crystal	space group	system	method	remark	result	measured
N5 Ti8	P-4m2	(100) facet, Ti4N3 termination above Ti4N2	r²SCAN	-	work function 3.0 eV	-
D8₈ Mn5Si3	-	(0001) facet, a half-occupied layer of Mn termination above Mn3Si3	r²SCAN	-	surface energy 1.8 J/m2	-
F12 Ni1 Sb2	P-1	(011) facet, F termination above F and F	r2SCAN+U+rVV10	-	surface energy 0.3 J/m2	-
Bi6TeO12	R-3	neutral Te vacancy, Te-rich	r²SCAN	-	change of net moment 0.0 μB	-
NiAs-type BaO	-	(10-12) facet, Ba termination above 2 O, from the bulk band edges	r²SCAN	-	electron affinity 0.4 eV	BaO (Fm-3m): electron affinity = 1 eV
Ge1 Pt1 Se1	Pca21	point defect Sb_Se, at the defect's most favorable μ limit	r2SCAN with HSE06 band edges	-	formation energy with Fermi level at valence band top (charge 0) 1.18 eV; formation energy with Fermi level at valence band top (charge -1) 1.30 eV	-
As2 S1 Se2	C2/m	point defect Se_As, Wyckoff position 4i (0.11, 0, 0.42)	r2SCAN+rVV10 with HSE06 band edges	-	unpaired electrons (charge +1) 0.00; unpaired electrons (charge 0) 1; unpaired electrons (charge -1) 0.00; unpaired electrons (charge -3) 0.00	-
K1 Sb1	P21/c	self-trapped electron	r2SCAN+rVV10	no self-trapped carrier was found	trapping energy 0.00 eV	-
cubic CdS	F-43m	point defect P_S	r2SCAN with HSE06 band edges	-	transition level above valence band (+2/+1) 0.34 eV; transition level below conduction band (+2/+1) 1.77 eV; transition level above valence band (0/-1) 0.97 eV; transition level below conduction band (0/-1) 1.14 eV	CdS (P63mc): defect level above the valence band = 120 meV (for P, acceptor, shallower of two levels), defect level above the valence band = 600 meV, or 0.6 eV (for P, acceptor, deeper of two levels)
SrV2O5	Pmmn	(021) surface, ending in O over O and V, from the bulk band edges	r2SCAN+U	-	ionization potential 5.7 eV	-
TiTe	P4/nmm	-	r2SCAN+rVV10	-	exfoliation energy 29.1 meV/Å²; exfoliation energy 93 meV/atom; layer states at Fermi level 0.56 per eV per atom; layer work function 3.88 eV; layer net moment 0.30 μB per formula unit	-
PbC12N4H10Cl2	P-1	-	r2SCAN+rVV10	-	exfoliation energy 13.9 meV/Å²; exfoliation energy 31 meV/atom; layer ionisation energy 5.33 eV	-
beta-ZnP2	-	point defect Ge_P, 4e Wyckoff site, (x, y, z) = (0.08, 0.74, 0.89)	DD-RSH-CAM	-	transition level above valence band (+1/0) 0.41 eV; transition level below conduction band (+1/0) 1.05 eV; transition level above valence band (0/-1) 1.01 eV; transition level below conduction band (0/-1) 0.45 eV	-
Cu1 Ni1 S3 Sb1	P212121	point defect Cu_Ni, at the defect's most favorable μ limit	r2SCAN with HSE06 band edges	further charges may be stable	formation energy with Fermi level in mid gap 0.41 eV	-
At5 Br3 K8	R-3m	point defect At_Br, at the defect's most favorable μ limit	r2SCAN+rVV10 with HSE06 band edges	-	formation energy with Fermi level at valence band top (charge 0) -0.01 eV	-
Al1 Nb4 Se4 Te4	F-43m	(111) facet, Nb termination above 3 Se, from the bulk band edges	HSE	-	electron affinity 3.6 eV	-
Ba1 O9 Ti4	Pmmn	-	r²SCAN	-	formation energy -3.4 eV/atom	-
C12H40As2Mn3N8S8	P-1	-	HSE	-	calculated layer band gap 2.55 eV	-
sinoite (Si2N2O)	-	nearest-neighbor V_N–V_Si pair	r²SCAN	v_N–v_Si(-1) can rearrange into a lower defect; v_N–v_Si can rearrange into a lower defect	transition level above valence band (0/-1) 1.33 eV	-
O4 Sr1 Y2	Cmcm	point defect Mg_Y	r2SCAN with HSE06 band edges	-	unpaired electrons (charge +1) 0.00; unpaired electrons (charge 0) 1; unpaired electrons (charge -1) 0.00	-
Cu1 F1 Sr1 Te1	P4/nmm	(101) facet, Sr termination above CuF	r²SCAN	-	surface energy 0.5 J/m2	-
N4 Sc3 Zr1	Cmmm	-	r²SCAN	-	nearest neighbours (Zr–N) 2.25 Å; nearest neighbours (Sc–N) 2.26 Å	-
AgGaGeS4	I-4	Si on Ga's site	r2SCAN with HSE06 band edges	-	unpaired electrons (charge +1) 0.00; unpaired electrons (charge 0) 1; unpaired electrons (charge -1) 0.00	-
HfZrO4	Pc	F on O's site next to Y on Zr's site, an ordered alloy	HSE	the host may rearrange around Y_Zr(+1)	binding energy (positive if they attract) (Fermi level at the host's own trapped hole's level) 0.20 eV	-